Computed values

Compound & Space group & System & Method & Remark & Quadrupole coupling eQVzz/h of ¹¹⁵In [MHz] & Net spin on the atom (in its Voronoi cell) [electrons] \\
\hline
bixbyite indium oxide & - & O_i-Ti_In, charge 0, spin 1/2, on the In site with 6 O at a mean 2.19 Å, about C1 symmetry, nucleus: In with 6 O at 2.13 to 2.25 Å, 3.03 Å from the atom with the most spin & PBEsol on HSE06 geometries & this charge is never the stable one & 134 & -0.002 \\
IGZO & #10 & V_Zn-V_O, Ga and Zn ordered in rows, charge +1, spin 1/2, on the O site with 2 Ga and 2 Zn at a mean 1.99 Å, about C1 symmetry, nucleus: In with 6 O at 2.12 to 2.23 Å, 2.22 Å from the atom with the most spin & PBEsol on HSE06 geometries & - & 174 & -0.001 \\